First-principles data

| Compound | Space group | System | Functional | Cross-section at the first peak of the O K edge by the Bethe-Salpeter equation [Mb] |
|---|---|---|---|---|
| monoclinic MgCl₂·2H₂O | C2/m | - | the Bethe-Salpeter equation for an X-ray absorption spectrum (on r²SCAN's bands) | 0.976 |
| orthorhombic HOF | P2₁2₁2₁ | element: O | the Bethe-Salpeter equation for an X-ray absorption spectrum (on r²SCAN's bands) | 7.120 |
| trigonal RbSnIO₆ | P312 | - | the Bethe-Salpeter equation for an X-ray absorption spectrum (on r²SCAN's bands) | 2.134 |